DFT results

## low-density amorphous InGaZnO$_4$ (5.53 g/cm³), Zn atom (neighbours O at 1.85, 1.85 and 2.11 Å; H at 1.82 Å; nearest metal Zn at 2.92 Å; 1.82 Å from the defect) at interstitial H (charge 0; as H on metal; nearest metals Zn at 1.8 Å, Zn at 1.8 Å, Zn at 2.8 Å, Ga at 3.1 Å and Ga at 3.1 Å)
HSE06 on r2SCAN geometries results
remark: a learned potential made the glass; the structure isn't a minimum in HSE06; this form is never the stable one in HSE06
net s spin on the atom (in its PAW sphere): -0.006 electrons
net p spin on the atom (in its PAW sphere): 0.025 electrons
net d spin on the atom (in its PAW sphere): 0.042 electrons